Simulation summary

| Compound | Space group | Theory | Remark | CsPbCl₃–CsPbBr₃ mixing energy (Pm-3m endmembers as reference) [meV/atom] |
|---|---|---|---|---|
| CsPbBr2Cl | P4/mmm | r2SCAN meta-GGA | doubtful: the cell and its end members may not have kept one structure | 1.293 |
| CsPbBrCl₂ perovskite | P4/mmm, tetragonal | DFT (PBEsol) | doubtful: the cell and its end members may not have kept one structure | 1.641 |